First-principles data

Compound, Symmetry, Case, Functional, Computed minimum vertical band gap [eV]
Li₂TlAlSe₄, "I4̄, No. 82", -3% biaxial strain in the (001) plane, DFT-HSE06, 2.299
ScNiAs, "F4̄3m, No. 216", on the lattice of ScPdAs, DFT (LDA), 0.828